Task: estimate the PET-OMat-S (machine-learned potential) result for InAg (Pm-3m).
Answer: heat of formation 0.0 eV/atom

Q: What does rev-vdW-DF2 give for CdGe2Br6 (P-3m1)?
A: The heat of formation is -0.9 eV/atom.

Task: estimate the SevenNet-l3i5 (machine-learned potential) result for Sb2AlAs3 (P3m1).
Answer: heat of formation -0.1 eV/atom

Q: What does PBEsol give for Pd5Ge2 (R-3m)?
A: The heat of formation is -0.4 eV/atom.

Q: What does TPSS give for Sr2HfTiO6 (P4/mmm)?
A: The heat of formation is -3.3 eV/atom.

Q: What does r2SCAN give for NiAs-type titanium monosulfide (remark: doubtful: it includes the strain energy of another functional's geometry)?
A: The heat of formation is -1.6 eV/atom.
When it is measured, the formation enthalpy is -65 kcal/mol, or -1.41 eV/atom (298 K).

Task: estimate the PET-OMat-S (machine-learned potential) result for Sn4C3Ge (Pmm2) (remark: doubtful: it includes the strain energy of another functional's geometry).
Answer: heat of formation 0.8 eV/atom

Task: estimate the vdW-DF-C09 result for GaIn7TeSe7 (P3m1).
Answer: heat of formation -0.5 eV/atom

Q: What does LDA give for GeGa4Te7 (P-3m1) (remark: doubtful: it includes the strain energy of another functional's geometry)?
A: The heat of formation is -0.2 eV/atom.

Q: What does rVV10 give for MoSiC2 (P63mc) (remark: doubtful: it includes the strain energy of another functional's geometry)?
A: The heat of formation is 0.3 eV/atom.

Task: estimate the LDA result for Ni5Se8 (C2/m) (remark: doubtful: it includes the strain energy of another functional's geometry).
Answer: heat of formation -0.3 eV/atom

Task: estimate the rSCAN result for InAuSb2 (R3m) (remark: doubtful: it includes the strain energy of another functional's geometry).
Answer: heat of formation 0.0 eV/atom

Q: What does LDA give for Ti2HfPb3O9 (Pm) (remark: doubtful: it includes the strain energy of another functional's geometry)?
A: The heat of formation is -2.7 eV/atom.

Task: estimate the PBEsol result for GaSr6P5 (P63/mcm).
Answer: heat of formation -1.0 eV/atom

Q: What does PBEsol give for MgLu2Ta (Fm-3m)?
A: The heat of formation is 0.4 eV/atom.

Q: What does MACE-MPA-0 (machine-learned potential) give for Ti3Ni3GeSi2 (P-6)?
A: The heat of formation is -0.7 eV/atom.